First-principles data

* FeGa4Al in I4/mcm, (101) surface, ending in half a plane of Ga2Al over Ga, Fe, Ga, Ga2Al and Ga: DFT-r2SCAN Δz of surface Al (positive away from the slab center) -0.10 Å
* Ca6Te5Se in C2/m, (131) surface, ending in Ca6Te5Se over Ca6Te5Se: r²SCAN+rVV10 Δz of surface Ca (positive away from the slab center) -0.11 Å, Δz of surface Te (positive away from the slab center) 0.11 Å, Δz of surface Se (positive away from the slab center) -0.09 Å
* Sr2SmSbO6 in P21/c, (010) surface, ending in O over O and SrO: DFT-r2SCAN Δz of surface O (positive away from the slab center) -0.39 Å
* Pu3Si2 in P21/c, (100) surface, ending in Si over Pu: DFT-r2SCAN Δz of surface Si (positive away from the slab center) -0.11 Å
* BiRbS₄Si (001) in No. 14, Rb-terminated, with S beneath: r²SCAN+rVV10 Δz of surface Rb (positive away from the slab center) -0.19 Å
* zircon-type holmium phosphate (100), O-terminated, with HoPO₂ beneath: DFT-r2SCAN Δz of surface O (positive away from the slab center) -0.02 Å
* nickel platinum iridium oxide NiPtIrO₆ in No. 163, (101̄2) facet, terminated by 2 O, with 2 O and PtIr beneath: DFT-r2SCAN Δz of surface O (positive away from the slab center) -0.06 Å
* perovskite-type BRh₃Sm (111), terminated by a half-occupied layer of B, with SmRh₃ beneath: DFT-r2SCAN Δz of surface B (positive away from the slab center) -0.20 Å
* La-Pd-In compound LaPd₂In in No. 194, (101̄2) facet, Pd-terminated, with LaPd beneath: DFT-r2SCAN Δz of surface Pd (positive away from the slab center) -0.26 Å
* CuAu3 in Pm-3m, (100) surface, ending in half a plane of Au over CuAu: DFT-r2SCAN Δz of surface Au (positive away from the slab center) -0.31 Å
* Mg-Nb-Ru compound MgNbRu₂ in No. 123, (101) facet, terminated by a half-occupied layer of Mg, with Ru beneath: DFT-r2SCAN Δz of surface Mg (positive away from the slab center) -0.07 Å
* yttrium rhodium platinum silicide YRhPtSi₂ in No. 129, (100) facet, YRhPtSi₂-terminated, with YRhPtSi₂ beneath: DFT-r2SCAN Δz of surface Y (positive away from the slab center) -0.14 Å, Δz of surface Rh (positive away from the slab center) -0.22 Å, Δz of surface Pt (positive away from the slab center) 0.07 Å